Computed values

[r2SCAN meta-GGA] Ba2RuHgO6 (Fm-3m): average volume per atom = 14.8 Å3/atom